Calculated properties

RuRh₂Pt (space group I4̄m2, #119) by DFT-LDA -> ΔHf 0.00 eV atom⁻¹